Computed values

According to r2SCAN, ZrCuGa [P63/mmc] has a real part of the dielectric function at 633 nm of 3.6 and an Im(ε) at 633 nm of 24. At the r2SCAN level, the Mg-Rh-Ag-Zn compound Mg2Rh2AgZn5 [P4/mbm] shows a real part of the dielectric function at 633 nm of -11 and an Im(ε) at 633 nm of 15.